Calculated properties

- Te2TlY [R-3m]: r2SCAN+rVV10 total magnetic moment per atom 0.00 μ_B/atom